Calculated properties

- amorphous TiO2-PbO (molar ratio 92:8): r²SCAN+rVV10 (remark: a learned potential made the glass; this method failed its lab check; its conductivities tend to be low) Allen-Feldman thermal conductivity (600 K) 1.30 W/(m K)